Computed values

compound, space group, functional, remark, unit cell dimension a [angstrom], c lattice constant [angstrom]
BaAu3Ge, P4/nmm, r²SCAN, "doubtful: the k-mesh, or the interpolation on it, may be too coarse", 6.489, 5.566